With RPBE, we obtain for Ba (P63/mmc) a density of states within about 0.2 eV of the Fermi energy of 1.703 states/eV per atom. With rev-vdW-DF2, we obtain for Sr2Ca2As2O (Cmm2) ((100)-plane biaxial strain: +2%, cell clamped out of plane) a hole effective mass (harmonic mean over directions) of 0.330 m_e. With PET-OMat-S (machine-learned potential), we obtain for Sn3AlN (Pm-3m) (remark: without LO-TO splitting) a maximum zone-center phonon frequency (no LO-TO splitting) of 107 cm⁻¹. With PBEsol, we obtain for MgZnSn2O6 (R3) a V/N of 11 Å^3/atom. Calculations on Ag5CuSn2 (Pm) (+2% biaxial strain in the (001) plane) with PBE yield a strain energy E_s of 3.311 meV per atom. Calculations on Ag2CO3 (C2/m) (constrained to the Na2CO3 lattice) with PBEsol (remark: doubtful) yield an orientationally averaged electronic relative permittivity ε_r,∞ of 4.753 and a static refractive index n(0) averaged over directions of 2.180. With PBE, we obtain for MnZnS2 (Cm) a maximum spin magnetic moment on a single atom of 4.136 Bohr magnetons. Calculations on monoclinic Nb6C5 (C2/m) with PBE yield a mean distance between the niobium site and the 5 closest atoms of 2.216 Å. Calculations on SrFe2HfO6 (R3) with r2SCAN (remark: doubtful) yield an electron effective mass m* of 8.59 m_e. In experiments on unstrained ZnO (wurtzite, P63mc), the hole mass is 0.59 m_e. With PW91, we obtain for wurtzite ZnO (P6_3mc) (+2% strain along [1-100], no Poisson relaxation) a hole effective mass (harmonic mean over directions) of 0.459 m_e, a strain energy E_s of 2.696 meV per atom and a σ (uniaxial, tension positive) of 3.807 GPa. Calculations on Sn4S5Se3 (Pm) (Pm-type order, 54% pairs of dissimilar atoms) with LDA (remark: doubtful: it includes the strain energy of another functional's geometry) yield an energy per atom referenced to the Pm-ordered phase with 50% unlike pairs of -0.143 meV per atom. Calculations on InSc2AlN4 (P-4m2) (-0.75% biaxial strain in the (001) plane) with PBEsol yield a strain energy E_s of 0.609 meV per atom and an average in-plane stress (σ_xx + σ_yy)/2 (tensile > 0) of -0.916 GPa.